Computed values

Within DFT-PBE, a neutral oxygen vacancy (site 3 of 4) in ordered ZrGe$_{0.5}$Si$_{0.5}$O$_{4}$ [Cmm2, orthorhombic] (24-atom simulation cell, with respect to the elemental phases) is found to have a formation energy of 4.33 eV.
Within SevenNet-0 (machine-learned potential), a neutral hydrogen vacancy in Sr$_{2}$MgH$_{6}$ [P$\bar{3}$m1, trigonal] (27-atom simulation cell, with respect to the elemental phases) is found to have a formation energy of 0.47 eV.
Within DFT (LDA), a neutral oxygen interstitial in ordered Zr$_{0.5}$Ti$_{0.5}$N [R$\bar{3}$m, rhombohedral] (28-atom simulation cell, with respect to the elemental phases) (remark: doubtful: it includes the strain energy of another functional's geometry) is found to have a formation energy of -0.62 eV.
Within PET-OMAD-S (machine-learned potential), a neutral silicon-on-iridium antisite (site 2 of 2) in ZrTaIr$_{2}$Si$_{2}$ [Pmn2$_{1}$, orthorhombic] (24-atom simulation cell, with respect to the elemental phases) is found to have a formation energy of 1.65 eV.
A neutral selenium vacancy (site 4 of 7) in ordered Sn$_{0.125}$Ge$_{0.875}$S$_{0.125}$Se$_{0.875}$ [Pm, monoclinic] (32-atom simulation cell, with respect to the elemental phases) was studied in r²SCAN+rVV10, where its formation energy equals 1.65 eV.
Within MS2, a neutral Cu interstitial in Zn2SiO4 [I-42d] (28-atom cell, from the pure elements) (remark: doubtful: it includes the strain energy of another functional's geometry) is found to have a formation energy of 3.68 eV.
A neutral Ta-on-Ti antisite in TiTaSi4 [Amm2] (30-atom cell, from the pure elements) was studied in r²SCAN+D3(BJ) (remark: doubtful: it includes the strain energy of another functional's geometry), where its formation energy equals 1.02 eV.
Within DFT (r2SCAN), a neutral Te vacancy (site 1 of 2) in Cd6SSe3Te2 [P3m1] (36-atom cell, from the pure elements) is found to have a formation energy of 2.37 eV.
Within MACE-MPA-0 (machine-learned potential), a neutral Sb vacancy in zinc-blende GaSb [F-43m] (32-atom cell, Sb-rich) is found to have a formation energy of 2.38 eV.
A neutral W-on-Ba antisite in Ba2SrWO6 [R-3] (30-atom cell, from the pure elements) was studied in DFT (r2SCAN), where its formation energy equals 6.93 eV.
Within SevenNet-0 (machine-learned potential), a neutral As-on-Ga antisite (site 1 of 4) in InGa2As3 [Pm] (24-atom cell, from the pure elements) is found to have a formation energy of 1.24 eV.
A neutral zinc vacancy in zinc germanium nitride [R$\bar{3}$m, rhombohedral] (28-atom simulation cell, with respect to the elemental phases) was studied in DFT (LDA) (remark: doubtful: it includes the strain energy of another functional's geometry), where its formation energy equals 2.34 eV.